{"formula": "SnBiSbTe4", "case": "sheet, two layers, turned 180°, Te over a deeper Te", "xc": "rev-vdW-DF2", "remark": "doubtful", "electron affinity (EA) [eV]": 4.46}
{"formula": "PtSe2 (platinum selenide)", "case": "two-dimensional crystal, two layers, turned 180°, Se over a deeper Se", "xc": "SCAN", "remark": "doubtful", "electron affinity (EA) [eV]": 4.44}
{"formula": "InSe", "case": "sheet, two layers, parallel, Se over In", "xc": "PBE+D3", "electron affinity (EA) [eV]": 4.56}
{"formula": "PtO2", "case": "sheet, two layers, parallel, O over O", "xc": "LDA", "electron affinity (EA) [eV]": 5.39}
{"formula": "WS2 (tungsten sulfide)", "case": "two-dimensional crystal, two layers, parallel, S over S", "xc": "HSEsol", "electron affinity (EA) [eV]": 3.72}
{"formula": "WSeTe", "case": "two-dimensional crystal, two layers, turned 180°, Se over W", "xc": "LDA", "remark": "doubtful", "electron affinity (EA) [eV]": 3.44}
{"formula": "ordered In0.5Ga0.5S", "case": "two-dimensional crystal", "xc": "PBE+D3(BJ)", "remark": "doubtful", "electron affinity (EA) [eV]": 4.24}
{"formula": "MoTe2", "case": "sheet, two layers, turned 180°, Te over a hollow", "xc": "r2SCAN+rVV10", "electron affinity (EA) [eV]": 3.86}
{"formula": "ordered In0.5Ga0.5Se", "case": "two-dimensional crystal", "xc": "PBE+D3(BJ)", "remark": "doubtful", "electron affinity (EA) [eV]": 4.23}
{"formula": "InS (indium sulfide)", "case": "two-dimensional crystal, two layers, turned 180°, S over a hollow", "xc": "LDA", "electron affinity (EA) [eV]": 5.13}
{"formula": "MoSeTe", "case": "two-dimensional crystal", "xc": "PBE+D3(BJ)", "remark": "doubtful", "electron affinity (EA) [eV]": 3.38}
{"formula": "Y2Te2Se", "case": "two-dimensional crystal, two layers, turned 180°, Te over Y", "xc": "LDA", "remark": "doubtful", "electron affinity (EA) [eV]": 5.27}